HSE06 predicts that Sn substituting for Si (site 1 of 7) in 21R-SiC [R3m] (3.57% Sn) has a lattice constant a of 3.091 Å, a lattice constant c of 53.07 Å, a mean distance from the doped site to its 4 nearest neighbours of 2.065 Å and a change in volume per atom of 1.705 %.
PBEsol predicts that Hg substituting for Al (Hg_Al) (site 2 of 6) in CoNi3Cu2Al6 [P4mm, no. 99] (8.33% Hg substitution) has a lattice constant a of 2.877 Å, a lattice constant c of 17.81 Å, a mean distance from the doped site to its 14 nearest neighbours of 2.763 Å and a change in volume per atom of 2.251 %.
r²SCAN+D3(BJ) gives Rh substituting for Ti (Rh_Ti) in ordered Zr0.5Ti0.5Se2 [P2/m, no. 10] (25% Rh substitution) a lattice constant a of 6.092 Å, a lattice constant b of 3.665 Å, a lattice constant c of 6.244 Å, a mean distance from the doped site to its 6 nearest neighbours of 2.562 Å and a change in volume per atom of -1.877 %.
r2SCAN predicts that YZr3 [P63/mmc, no. 194] has a lattice constant a of 6.698 Å, a lattice constant c of 5.224 Å, a density of 5.931 g/cm³, a mean distance to the nearest neighbour of 3.230 Å and a shortest distance between two atoms of 3.209 Å.